Computed values

HSEsol predicts that the (11-20) surface of SrMg2F6 in P-31m (7.9 Å film) has an electron affinity of 1.82 eV.

HSE predicts that the (100) surface of Ca4LaSe5 in I4/mmm (8.3 Å film) (remark: doubtful) has a density of states within about 0.2 eV of the Fermi level of 0.248 states/eV per atom.

r²SCAN gives the orthorhombic Hf₅Zn(0 1 0) surface in Cmmm (t_film = 19.4 Å) a mean distance to the nearest neighbour of 3.022 Å, a distance between the film's outermost nuclei of 17.13 Å and a shortest distance between two atoms of 2.958 Å.

r2SCAN+D3(BJ) predicts that the neutral gallium vacancy (V_Ga) (site 3 of 4) in monoclinic InGa₄NAs₄ in Cm (30-site supercell, all Δμ = 0 relative to the elemental phases) has a formation energy of 3.57 eV.

GGA-PBEsol gives the tetragonal Ba₃SrCa₂(1 1 0) surface in P4/mmm (t_film = 9.9 Å) a surface energy of 0.40 J/m2.

BEEF-vdW gives a neutral scandium-on-gallium antisite defect (Sc_Ga) in tetragonal Sc₂CuGa₂ in P4/mbm (30 atoms per supercell) a density of states within about 0.4 eV of the Fermi level of 0.650 states/eV per atom.

HSE gives the monoclinic Sc₃Te₄(1 1 0) surface in C2/m (t_film = 3.9 Å) (remark: doubtful: it includes the strain energy of another functional's geometry) a surface energy of 0.48 J/m2.

r²SCAN predicts that the (110) surface of RhZnSn in F-43m (4.3 Å film) (remark: doubtful) has a density of states within about 0.2 eV of the Fermi level of 0.359 states/eV per atom.

WC gives the (100) surface of Nb2CuSi2 in Immm (7.3 Å film) a calculated band gap of 0.00 eV.

r²SCAN predicts that the neutral rhodium vacancy (V_Rh) in tetragonal ZrMnRh₂ in P4/mmm (32 atoms per supercell) (remark: not the ground state) has a density of states within about 0.4 eV of the Fermi level of 0.314 states/eV per atom, a spin polarisation near the Fermi level of -31.49 % and a net spin moment of the cell of 36.48 μB.

GGA-PBEsol predicts that the hexagonal Ag₃Te(0001) surface in P6₃/mmc (t_film = 4.7 Å) has a density of states within about 0.2 eV of the Fermi level of 0.282 states/eV per atom.

GGA-PBEsol gives rhombohedral ordered ZnSe₀.₆Te₀.₄ in R3m a formation energy of -0.54 eV/atom.